r²SCAN+rVV10 gives Cd₃Hg₃Se₂Te₄ (space group Cm, no. 8) a mean atomic volume of 32.5 Å^3/atom.
rev-vdW-DF2 gives Sc3CoNiPt (space group I4/mmm) (remark: doubtful: it includes the strain energy of another functional's geometry) a formation energy referenced to the P4/mmm phases of Sc₃CoNi₂ and Sc₃CoPt₂ of -10.48 meV per atom.
HSE03 gives GaPbTi₄ (space group P6̄m2, no. 187) (remark: doubtful: the k-mesh, or the interpolation on it, may be too coarse) an average DOS within approximately ±0.2 eV of the Fermi level of 0.693 states/eV per atom.
PET-OMat-S (machine-learned potential) gives HfTi3Sn8 (space group P422) a B0 of 59 GPa.